(111)-oriented cesium chlorostannate surface in Fm-3m, 17.3 Å thick film / DFT-PBEsol / electron affinity 4.42 eV
ZrGeO4 in Cmmm, (010) surface, 10.1 Å film / DFT-PBE / electron affinity 6.22 eV